Simulation summary

When migration of the Rh interstitial in Mo₃Si in Pm3̄n is calculated with DFT (r2SCAN), the q_Bader(Rh) at the transition state is -1.39 e, the magnetic moment of Rh at the transition state is 0 μB, the relaxation volume ΔV_rel at the transition state is 24.8 Å³, the closest Rh-Si contact in the saddle-point configuration is 2.07 angstrom and the closest Rh-Mo contact in the saddle-point configuration is 2.27 angstrom. We ran DFT (r2SCAN) on an Rh atom inserted into amorphous MgSiO₃ (total charge +1, sample mean over the set of cells) (remark: a learned potential made the glass) and found that its Bader atomic charge of Rh at the TS of the hop is 0.49 e, its total spin magnetic moment at the top of the migration barrier is 1 μB, its Rh nearest-neighbor distance at the top of the migration barrier is 2.09 angstrom and its deformation energy of the glass at the diffusion transition state is 1.14 eV. We ran DFT (r2SCAN) on migration of the Rh interstitial in MoP in P6̄m2 and found that its q_Bader(Rh) at the transition state is -0.34 e, its magnetic moment of Rh at the transition state is 0 μB, its relaxation volume ΔV_rel at the transition state is 21.6 Å³, its closest Rh-Mo contact in the saddle-point configuration is 2.31 angstrom and its closest Rh-P contact in the saddle-point configuration is 2.45 angstrom. When an extra Rh atom in amorphous Zn2SiO4 (charge 0, mean over cells) is calculated with DFT (r2SCAN) (remark: a learned potential made the glass), the Bader atomic charge of Rh at the TS of the hop is 0.17 e, the total spin magnetic moment at the top of the migration barrier is 1 μB, the Rh nearest-neighbor distance at the top of the migration barrier is 2.08 angstrom and the deformation energy of the glass at the diffusion transition state is 2.03 eV. We ran DFT (r2SCAN) on an interstitial Rh atom in TiSi in Pnma and found that its Rh Bader charge is -1.52 e, its local magnetic moment on Rh is 0 μB, its relaxation volume ΔV_rel is 22.6 Å³, its nearest Rh–Si separation is 2.33 angstrom and its nearest Rh–Ti separation is 2.34 angstrom. We ran DFT (r2SCAN) on an Rh atom inserted into amorphous Ge₂As₃Se₅ (total charge +1, sample mean over the set of cells) (remark: a learned potential made the glass; the guest binds to a flaw of the glass in some cells) and found that its Bader charge of rhodium (Rh) at the beginning of the diffusion hop is -0.04 e, its M_tot at the migration IS is 0.0 μB, its nearest-neighbour distance of Rh in the initial state of migration is 2.35 angstrom and its host strain energy at the start of the migration path is 1.69 eV. When an Rh atom inserted into amorphous Si₂N₂O (total charge 0, sample mean over the set of cells) is calculated with DFT (r2SCAN) (remark: a learned potential made the glass; the guest binds to a flaw of the glass in some cells), the Bader charge of rhodium (Rh) at the beginning of the diffusion hop is -0.11 e, the M_tot at the migration IS is 1 μB, the nearest-neighbour distance of Rh in the initial state of migration is 2.10 angstrom and the host strain energy at the start of the migration path is 2.00 eV. When a surface Rh atom (bonded to H and 9 Rh, and to C of the adsorbate; 0.2 Å above the adsorbate-free surface's top heavy atom) beside the adsorbed product of the step OMe* → H2C=O* + H* (earlier: OMe is adsorbed alone) on bare Rh(111) (coverage 1.01 per nm²) is calculated with r2SCAN on r2SCAN+rVV10 geometries (remark: the product may have lower forms), the atoms-in-molecules (AIM) charge on Rh in the ground state is 0.08 e and the Rh Bader charge (core-hole state, incl. hole charge) is -0.04 e. When vacancy-assisted Rh migration in IrSi in Pnma (Ir sublattice, paired with V_Ir, lattice parameters b < a < c) is calculated with DFT (r2SCAN), the q_Bader(Rh) at the transition state is -0.82 e, the magnetic moment of Rh at the transition state is 0 μB, the relaxation volume ΔV_rel at the transition state is -2.3 Å³, the closest Rh-Si contact in the saddle-point configuration is 2.39 angstrom and the closest Rh-Ir contact in the saddle-point configuration is 2.82 angstrom. When vacancy-assisted Rh migration in Ti₃SiC₂ in P6₃/mmc (substituting for Si, as a complex with a vacant Si site) is calculated with DFT (r2SCAN), the Bader charge of Rh in the lowest-energy configuration is -1.27 e, the magnetic moment of Rh in the lowest-energy state is 0 μB, the relaxation volume in the lowest-energy state is 5.8 Å³, the shortest Rh-Si distance in the lowest-energy state is 2.66 angstrom and the shortest Rh-Ti distance in the lowest-energy state is 2.75 angstrom. When an extra Rh atom in amorphous Sc2O3 (charge 0, mean over cells' lowest sites) is calculated with DFT (r2SCAN) (remark: a learned potential made the glass), the q_Bader(Rh) is 0.10 e and the net magnetic moment (spin) is 1 μB. We ran DFT (r2SCAN) on an additional Rh atom in phosphosilicate glass (PSG) containing one P atom for every eight Si atoms (for q = +1, averaged over cells with only the lowest-energy site of each counted) (remark: the glass is a bond-switching model) and found that its q_Bader(Rh) is 0.76 e and its net magnetic moment (spin) is 2 μB. When Ti-site Rh in Ti₂AlN in P6₃/mmc is calculated with DFT (r2SCAN), the Rh Bader charge is -1.75 e, the local magnetic moment on Rh is 0 μB, the relaxation volume ΔV_rel is -0.5 Å³, the nearest Rh–N separation is 2.38 angstrom, the nearest Rh–Al separation is 2.52 angstrom and the nearest Rh–Ti separation is 2.99 angstrom.